A 2D form of titanium tribromide (P-1) (1L) was studied in PBE+D3(BJ) (remark: doubtful), where its mean density of states in a window of roughly ±0.2 eV centred on EF equals 0.426 states/eV per atom and its near-EF spin polarization equals 99.95 %.